With PBEsol, we obtain for Mg6P3Br2Cl (space group R32, rhombohedral) a density of 2.543 g/cm³, a mean distance to the nearest neighbour of 2.601 Å, a lattice constant a of 7.876 Å, a lattice constant c of 15.82 Å, a mean distance from Cl to its 5 nearest neighbours of 2.574 Å and a mean distance from Br to its 5 nearest neighbours of 2.658 Å.
With rVV10, we obtain for Pt2TeS3 (space group P-3m1) a density of states within about 0.4 eV of the Fermi level of 0.225 states/eV per atom.
Calculations on TaInSe2 (space group P-6m2, hexagonal) with SevenNet-l3i5 (machine-learned potential) yield a volume of 24.2 Å³/atom.
With PBE, we obtain for a Sc(Ba)^{0} center in Ba2ScTaO6 (space group P4/mmm, tetragonal) (30-atom cell, from the pure elements) a defect formation energy of 0.55 eV.
With PBE+D3, we obtain for Ga3Al5Sb7As (space group P1, triclinic) a hole mass (harmonic mean over directions) of 0.096 m_e.
With PBEsol, we obtain for Sb substituting for Se in MnSe (space group R-3m) (1 in 14) a lattice constant a of 3.766 Å, a lattice constant c of 9.151 Å, a mean distance from the doped site to its 6 nearest neighbours of 2.731 Å and a change in volume per atom of 0.440 %.
Calculations on GaVGe2 (11-20) (space group P3m1, trigonal) (8.2 Å film) with PBEsol yield a density of states within about 0.2 eV of the Fermi level of 0.463 states/eV per atom.
With PET-OMat-S (machine-learned potential), we obtain for the (100) surface of NiBiP (space group Pca21) (12.0 Å film) a surface energy of 0.32 J/m2.